DFT results

Q: What does ωB97M-V//ωB97X-D3(BJ) give for the gas-phase dissociation RuCp(allyl)(CO)⁺ → Ru(allyl)(CO) + Cp⁺ (remark: not checked against measurements)?
A: The dissociation energy at 0 K is 5.45 eV.

Q: What does DFT (LDA) give for vacancy-compensated antipolar Pbca-Hf₀.₅Zr₀.₅O₂ (6.25 cation% Y, 3.12 cation% Ge, 1.56% of O sites vacant) (stress-free, one quasi-random Zr15Hf14Y2GeO63 cell) (remark: not checked against measurements)?
A: The total energy relative to the ferroelectric orthorhombic phase (Pca21) is -8.8 meV per formula unit.

Q: What does HISS give for a defect pair of N-site F and a Ga vacancy defect (F_N–Vac_Ga) in gallium mononitride (net spin 2 μB at charge +1 and 1 μB at charge 0) (remark: the spin is unsure; such barriers missed their lab check, and real ones can be far lower)?
A: The activation barrier for capture of an electron at charge +1, Marcus model is 1.08 eV and the non-radiative hole-capture barrier by Marcus theory, starting from charge state 0 is 0.23 eV.

Q: What does DFT-HSE06 give for a Ge-vacancy complex (Ge_Si–Vac_Si) in elemental silicon (charge -1, spin 3/2, about C3v symmetry, nucleus: Si with 4 Si at 2.36 to 2.37 Å, 3.94 Å from the atom with the most spin, mean of 3 alike) (remark: the ground state is unsure; the isotropic part lacks core polarization)?
A: The A_iso(²⁹Si) is -8.99 MHz and the anisotropic ²⁹Si hyperfine constant b (A∥ = a + 2b) is -1.45 MHz.

Q: What does transition-state theory on r2SCAN+rVV10 give for the reaction OH* + BuSH → SBu* + H2O (BuSH = butanethiol) on amorphous SiO2 with 4.1 OH per nm² (1.45 nm² cell, gas at 10 Pa) (remark: this method missed its lab check on sticking probabilities; one patch of a glass that a learned potential made; the slab has a lower form)?
A: The log10(net TOF / s⁻¹) at 150 °C, without competing reactions is -9.5, the log10(net TOF / s⁻¹) at 250 °C, without competing reactions is -8.0, the log10(net TOF / s⁻¹) at 350 °C, without competing reactions is -6.9 and the log10(net TOF / s⁻¹) at 450 °C, without competing reactions is -6.1.

Task: estimate the rev-vdW-DF2 with HSE06 band edges result for S-site C (C_S) in ordered GeSe₀.₇₅S₀.₂₅ in P-1 (an ordered alloy, with the pure elements as reservoirs) (remark: not checked against measurements).
Answer: ΔH_f (E_F = E_VBM + E_g/2) 3.35 eV and equilibrium charge state for a mid-gap Fermi level -2 e

Task: estimate the r2SCAN + Landauer transport result for interstitial carbon impurity in an asymmetric Σ75 coincidence boundary of fcc copper, (3 -4 0)/(2 -11 10), 52.2° (site ranked 37 of 70 from the most stable by a learned potential, 1.04 solute atoms per nm²) (remark: this method missed its lab check on pure metals' clean boundaries; may depend on the cell's size; may not be converged).
Answer: solute-induced increase in specific grain boundary resistance 0.082 fΩ m², specific resistance 0.278 fΩ m², 1 − T̄ (T̄ = mean electron transmission probability) 24.5 % and Landauer–Büttiker conductance per unit area 0.8820 ×10¹⁵ S/m²

Task: estimate the r2SCAN+rVV10 result for a full inhibitor layer of (dimethylamino)trimethylsilane (bound by SiMe3(NMe2) → SiC5H14N* + H*) on bare CoSi2(111), ending in a Si-Co-Si trilayer (1.10 nm² cell, 2.7 molecules per nm²).
Answer: largest gap diameter with the least tightly bound molecule missing 3.6 Å, surface coverage θ from the molecules' van der Waals radii 0.93, largest gap diameter 1.3 Å and mean top-atom height of the adsorbed molecules above the surface 6.5 Å

Task: estimate the r2SCAN on HSE06 geometries result for Ga-site Sb (Sb_Ga) in indium gallium zinc oxide in P2/m (Ga and Zn ordered in rows, charge +1, spin 1/2, about Cs symmetry, nucleus: Sb with 5 O at 1.94 to 2.15 Å, part of the defect and with the most spin) (remark: this charge is never the stable one; the isotropic part lacks core polarization; in a test radical the isotropic part was over 25% off the all-electron value).
Answer: ¹²¹Sb isotropic hyperfine parameter a 10270 MHz and anisotropic ¹²¹Sb hyperfine constant b (A∥ = a + 2b) 75.6 MHz

Task: estimate the r2SCAN + T-matrix and Boltzmann transport result for Si-site B (B_Si) in β-trisilicon tetranitride (charge -1, no free-carrier scattering, 1e20 defects/cm³, averaged over directions) (remark: this method missed its lab check on dopants that give free carriers; the defect's scattering is probably a little low; this method makes the pure crystal's conductivity far too high).
Answer: added lattice thermal resistivity Δ(1/κ_L) at 300 K 0.99 m K/kW

Q: What does DFT-PBEsol give for the anatase modification of TiO₂ ((100) film at -0.5% biaxial strain, space group Imma, the ideal anatase cell's axes, single domain at 0 K and fixed strain) (remark: the same calculation in r2SCAN+rVV10 missed its lab check)?
A: The avg. static dielectric constant κ is 51.1, the static ε_r perpendicular to the film surface is 67.2, the total (electronic + ionic) dielectric constant along a is 67.2, the total (electronic + ionic) dielectric constant along b is 57.2 and the static k value in the c direction is 28.9.

Q: What does DFT-r2SCAN give for Al substituting for Co at the coincidence interface of Si-terminated CoSi2(111) with Ru(0001) (substituting on the most compressed Co site, one solute atom per 0.86 nm², matched at 7:13 surface cells, rotated by 5.2°, Ru strained by 2% and 2%) (remark: not checked against measurements; an idealized interface, with no sites tried inside the Ru; the solute relaxes over 1 Å off that site)?
A: The solute segregation energy, referenced to a substitutional site in bulk CoSi₂ (negative values favour segregation) is -0.80 eV.

Q: What does rev-vdW-DF2 give for the band of the Si-Ge stretch of GeH3 bonded to Si (mixed with the motion of the slab's own bonds; one mode per cell) at the reacting site after the step GeH4(g) → GeH3* + H* (at the two atoms of one dimer (bare Si and bare Si)) on clean Si0.5Ge0.5(001)-2×1 (2.5 nm² cell) (remark: the product may have lower forms)?
A: The mean bond length ⟨r⟩ of the stretching bonds is 2.387 Å.

Q: What does vdW-DF2 give for Hf(NMe2)4 adsorbed on bare NiAl(110) (coverage 1.08 per nm², intact)?
A: The shortest bond from adsorbate Hf to surface Ni is 2.76 Å.

Task: estimate the DD-PBE0 on HSE06 geometries result for O-site P (P_O) in alpha-aluminum(III) oxide (charge 0, spin 1/2, about C2 symmetry, nucleus: Al with 5 O at 1.79 to 2.14 Å and 1 P at 2.24 Å, 2.24 Å from the atom with the most spin, mean of 2 alike).
Answer: ²⁷Al nuclear quadrupole coupling constant (NQCC) -12.1 MHz and net spin within the atom's Voronoi cell 0.043 electrons

Task: estimate the DFT-r2SCAN result for O-site N (N_O) in zinc monoxide (net spin 1 μB at charge 0 and 0 μB at charge -1) (remark: this level is far from its measurements).
Answer: ΔQ in the one-dimensional configuration coordinate diagram (0/-1) 2.06 amu^½ Å and max. atomic displacement, 0/-1 0.09 Å

Q: What does RPBE//rev-vdW-DF2 give for the reaction Ru(tmm)(CO)3* → Ru(CO)3* + tmm* on Ru(0001) precovered with 7.5 H per nm² (1.59 nm² cell, tmm: trimethylenemethane) (remark: DFT didn't follow the whole path)?
A: The transition-state energy relative to the gas-phase reactant is -0.13 eV.

Q: What does r2SCAN+rVV10 give for the reaction Si-N + HF → Si-F + H-N of one molecule with one Si-N bond in SiOCN (amorphous, 11 at% H, model formula Si₄₀O₄₀N₁₈C₁₀H₁₄) (at one 1.77 Å bond picked as typical, with the attacked Si bonded to 1 O, 2 N and 1 C, and the leaving N to 3 Si at angles of 107° and 122° to the bond) (remark: the glass is a bond-switching model; the molecule splits at another bond first; the attacked bond doesn't fully break)?
A: The zero-point vibrational energy correction to the reaction energy (isolated molecule and bare glass as reactants) is 0.14 eV.

Q: What does transition-state theory with Eckart tunneling on PBE0-D3(BJ)//ωB97X-D3(BJ) give for the gas-phase formation of RhHCl₂ and BH₂Cl from RhCl₃ and BH₃ via ligand exchange (remark: not checked against measurements; in ωB97M-V at 300 °C it's limited by collisions, so only an upper bound; a ground state's spin is unsure; part of the path wasn't followed, so the barrier may be higher; needs a change of spin, so may be far slower; overstated, as the saddle lies below the reactants)?
A: The base-10 logarithm of the bimolecular rate constant in cm³ molecule⁻¹ s⁻¹ for the singlet path at 100 °C in the high-pressure limit is -9.2, the base-10 logarithm of the bimolecular rate constant in cm³ molecule⁻¹ s⁻¹ for the singlet path at 200 °C in the high-pressure limit is -9.2, the base-10 logarithm of the bimolecular rate constant in cm³ molecule⁻¹ s⁻¹ for the singlet path at 300 °C in the high-pressure limit is -9.1 and the base-10 logarithm of the bimolecular rate constant in cm³ molecule⁻¹ s⁻¹ for the singlet path at 400 °C in the high-pressure limit is -9.1.

Task: estimate the rev-vdW-DF2 result for HCOOH adsorbed on F-precovered Mo(110) with 10.7 F atoms per nm² (1.12 nm² cell) (remark: the layer rearranges into a higher form than its reference, and a lower one may exist; the layer has a lower arrangement that the search missed).
Answer: Bader charge on the adsorbate (net) -0.85 e, work function change upon adsorption, ΔΦ -0.18 eV and highest harmonic vibrational frequency of the adsorbate 3483 cm^-1

Task: estimate the DFT-PBEsol result for randomly distributed O_C substitutional defects in titanium(IV) carbide in Fm-3m (2.9 per 100 lattice sites, or 6% of the C sites).
Answer: shortest O–O distance 2.97 Å, shortest O–C distance 2.99 Å, shortest O–Ti distance 2.10 Å, shortest C–C distance 3.00 Å, shortest C–Ti distance 2.06 Å and shortest Ti–Ti distance 2.97 Å

Task: estimate the r2SCAN+rVV10 result for a top Ni atom (originally bonded to 5 F) on NiF₂(110) surface (1.20 nm² cell).
Answer: Bader atomic charge of Ni 1.47 e and shortest Ni–surface bond length 1.94 Å

Task: estimate the DFT-PBEsol result for Pb2Bi2Te5 in P-3m1 (r2SCAN structure) (remark: without dispersion, so weakly bound layers or chains may lie too far apart; its Fermi surface is small, so slight doping could change this greatly; it has a gap, or nearly one, in some functional, so may be no metal).
Answer: average carrier speed at the Fermi level 4.70 ×10⁵ m/s

Task: estimate the r2SCAN+rVV10 on rescaled r2SCAN geometries result for diffusion of interstitial O in osmium in P6₃/mmc (remark: the same calculation in r2SCAN missed its lab check on diffusivities; reaching this path from the most stable site may cost more).
Answer: [001] migration barrier ΔE_mig without zero-point vibrational energy (ZPVE) 1.57 eV and ZPE-corrected migration barrier in the [001] direction (ZPE from r2SCAN) 1.54 eV

Task: estimate the r2SCAN + Kubo-Greenwood on PBEsol geometries result for randomly placed W vacancies in WC in P-6m2 (5.9 per 100 lattice sites, or 12% of the W sites, atoms at rest, averaged over directions) (remark: not checked against measurements; some light atoms bonded to each other).
Answer: residual electrical resistivity 280 μΩ cm and specific residual resistivity of the defects ρ_0/c 48 μΩ cm per % of sites

Q: What does transition-state theory on r2SCAN-D4//PBE0-D3(BJ) give for the gas-phase reaction TiBr4 + NH3 → TiBr3(NH2) + HBr (remark: not checked against measurements; the saddle lies below the separated products; the barrier from the reactants' complex may be much higher)?
A: The log10(k′/s⁻¹), with k′ the pseudo-first-order rate constant at 100 Pa co-reactant and 200 °C is -4.1, the log10(k′/s⁻¹), with k′ the pseudo-first-order rate constant at 100 Pa co-reactant and 300 °C is -2.8 and the log10(k′/s⁻¹), with k′ the pseudo-first-order rate constant at 100 Pa co-reactant and 400 °C is -1.9.

Q: What does binary-encounter-Bethe (BEB) theory on Hartree-Fock orbitals with an ωB97M-V threshold give for gaseous MnI3 (name: manganese triiodide) (remark: not checked against measurements; its ionization threshold is unsure; Hartree-Fock's electronic state may differ from DFT's; spin-contaminated)?
A: The electron-impact total ionization cross section (TICS) at 70 eV is 17.7 Å², the electron-impact total ionization cross section (TICS) at 100 eV is 16.4 Å², the electron-impact total ionization cross section (TICS) at 200 eV is 12.2 Å², the electron-impact total ionization cross section (TICS) at 500 eV is 6.87 Å² and the electron-impact total ionization cross section (TICS) at 1000 eV is 4.12 Å².

Task: estimate the ωB97M-V//r2SCAN+rVV10 with a CCSD(T) cluster correction result for the reaction C2H4(g) → C2H4* (addition to dangling bonds; one C atom bonds to the bare site) at a bare Si atom at a step's edge on otherwise H-terminated 4H-SiC(000-1) with bilayer steps (a neighbouring Si bears H, 2.62 nm² cell) (remark: not checked against measurements).
Answer: reaction energy ΔE, separated reactants → product -0.92 eV

Q: What does PBE0-D3(BJ) on r2SCAN+rVV10 geometries give for the reaction Si-F + HBr → Si-Br + HF of one molecule with one Si-F bond in fluorosilicate glass (SiOF) with 7% F (modelled as Si36F8O68) (at one 1.57 Å bond picked as typical, with the attacked Si bonded to 1 F and 3 O, and the leaving F to 1 Si) (remark: the glass is a bond-switching model)?
A: The theoretical E_g(Γ) before the molecule arrives is 8.45 eV, the theoretical Γ-point electronic gap of the cell in the initial state (molecule in place, not yet reacted) is 7.14 eV, the theoretical E_LUMO − E_HOMO at Γ for the TS cell is 7.42 eV and the theoretical supercell band gap at Γ in the product state is 7.42 eV.

Q: What does PBEsol + non-self-consistent spin-orbit coupling on rescaled r2SCAN geometries give for a substrate-free layer, 1.4 nm thick, parallel to the (110) plane of elemental tantalum in Im-3m (6 atomic layers, 300 K, current along [1-1-1]) (remark: not checked against measurements)?
A: The conductance per unit width in the ballistic limit is 23.8 G₀/nm, the conductance per unit cross-section in the ballistic limit is 1.32 ×10¹⁵ S/m², the per-area ballistic conductance ratio (G/A)/(G/A)_bulk is 0.729 and the relative conductivity σ/σ_bulk (constant-τ approximation, same τ for both) is 0.556.

Q: What does RPBE//r2SCAN+rVV10 give for the reaction In(CH3)* + F* + Al(CH3)3(g) → In(CH3)2* + AlF(CH3)2(g) at a top In atom (originally bonded to 3 O and 3 F) on In₂O₃(111) (bixbyite, Ia-3, fluorinated surface, 3.4 F/nm²) (1.78 nm² cell) (remark: not checked against measurements; a state may be metastable)?
A: The reaction energy of the ligand's uptake is 0.02 eV.

Q: What does DFT-r2SCAN give for an O atom (bonded to 2 In and 2 Zn; 3.20 Å from the defect) at an O vacancy holding one H (charge +1; as H on metal; the missing O was bonded to 4 In; nearest metals In at 2.1 Å, In at 2.1 Å, In at 2.4 Å, In at 2.5 Å and In at 3.6 Å) in amorphous indium zinc oxide with an atomic In:Zn ratio of 1:1 (remark: such values missed their lab check; a learned potential made the glass)?
A: The ¹⁷O quadrupolar coupling constant C_Q is -1.81 MHz and the quadrupolar asymmetry parameter η_Q is 0.69.